| formula | symmetry | system | method | electron affinity [eV] |
|---|---|---|---|---|
| InGaAsSb(11-20) surface | P3m1, trigonal | 6.4 Å film | GGA-PBEsol | 4.59 |